Relaxed structures from a DFT study of the reaction SiH2I2* → SiHI2* + H* on Si-terminated CoSi2(111) precovered with 9.0 Cl per nm²

They can include metastable forms and reference structures, such as a clean host or a free molecule. Learned potentials proposed many of the starting structures, and made any amorphous part.

A slab (Cl10Co36Si72), relaxed in rev-vdW-DF2 with the first 54 atoms held:
118
Lattice="11.3475 0 0 -5.6737 9.8272 0 0 0 30" pbc="T T F"
Si 0 2.184 6
Si 3.783 2.184 6
Si 7.565 2.184 6
Si -1.891 5.46 6
Si 1.891 5.46 6
Si 5.674 5.46 6
Si -3.782 8.735 6
Si 0 8.735 6
Si 3.783 8.735 6
Co 1.891 1.092 6.772
Co 5.674 1.092 6.772
Co 9.456 1.092 6.772
Co 0 4.368 6.772
Co 3.783 4.368 6.772
Co 7.565 4.368 6.772
Co -1.891 7.643 6.772
Co 1.891 7.643 6.772
Co 5.674 7.643 6.772
Si 0 0 7.544
Si 3.783 0 7.544
Si 7.565 0 7.544
Si -1.891 3.276 7.544
Si 1.891 3.276 7.544
Si 5.674 3.276 7.544
Si -3.783 6.552 7.544
Si 0 6.552 7.544
Si 3.783 6.552 7.544
Si 1.891 1.092 9.088
Si 5.674 1.092 9.088
Si 9.456 1.092 9.088
Si 0 4.368 9.088
Si 3.783 4.368 9.088
Si 7.565 4.368 9.088
Si -1.891 7.643 9.088
Si 1.891 7.643 9.088
Si 5.674 7.643 9.088
Co 0 0 9.861
Co 3.783 0 9.861
Co 7.565 0 9.861
Co -1.891 3.276 9.861
Co 1.891 3.276 9.861
Co 5.674 3.276 9.861
Co -3.783 6.552 9.861
Co 0 6.552 9.861
Co 3.783 6.552 9.861
Si 0 2.184 10.633
Si 3.783 2.184 10.633
Si 7.565 2.184 10.633
Si -1.891 5.46 10.633
Si 1.891 5.46 10.633
Si 5.674 5.46 10.633
Si -3.782 8.735 10.633
Si 0 8.735 10.633
Si 3.783 8.735 10.633
Si 7.579 0.015 12.172
Si 1.916 3.243 12.178
Si -1.87 3.255 12.192
Si 5.689 3.278 12.19
Si -3.75 6.511 12.186
Si 0.015 6.547 12.172
Si 3.812 6.52 12.166
Si -5.631 9.816 12.179
Si -1.891 9.817 12.194
Co 1.895 5.43 12.941
Co -3.772 8.692 12.936
Co 3.812 8.719 12.869
Co 0.004 8.761 12.928
Co 0.034 2.161 12.96
Co 3.788 2.156 12.99
Co 7.563 2.188 12.987
Co -1.838 5.432 12.968
Co 5.697 5.476 13.03
Si 9.464 1.08 13.641
Si 3.795 4.358 13.623
Si 1.902 7.635 13.566
Si 7.588 4.37 13.72
Si -1.879 7.629 13.698
Si 1.9 1.05 13.763
Si 5.683 1.119 13.763
Si 0.045 4.312 13.775
Si 5.668 7.667 13.764
Si 3.725 8.708 15.111
Si -1.736 5.414 15.248
Si 1.906 5.448 15.249
Si -3.775 8.615 15.244
Si -0.018 8.801 15.202
Si 3.747 2.132 15.31
Si -0.033 2.167 15.29
Si 7.58 2.239 15.337
Si 5.799 5.632 15.413
Co 3.865 4.404 15.838
Co 1.846 7.654 15.812
Co 9.428 1.023 15.919
Co 7.697 4.47 16.006
Co -1.858 7.589 16.012
Co 1.812 0.976 16.072
Co 5.648 1.139 16.123
Co 0.095 4.282 16.144
Co 5.535 7.929 16.131
Si 0.054 6.648 16.647
Si -1.916 9.732 16.587
Si 1.914 9.741 16.599
Si 2.055 3.233 16.692
Si 5.745 3.404 16.724
Si 3.687 6.597 16.657
Si 9.461 3.164 16.82
Si -3.16 6.279 17.38
Si 4.739 9.743 17.543
Cl 6.433 7.357 18.111
Cl 6.413 0.458 18.334
Cl 0.931 0.701 18.264
Cl 0.262 5.277 18.274
Cl 2.63 3.114 18.709
Cl 3.47 6.23 18.695
Cl 5.899 3.687 18.787
Cl 9.411 2.897 18.899
Cl -2.551 6.086 19.388
Cl 3.92 9.323 19.405
